Computed values

r2SCAN+rVV10 gives R-3m Ti8C5(0001) on R-3m B6P(0001) a shortest interfacial contact distance of 2.32 angstrom and an interface dipole potential of 0.0981 eV.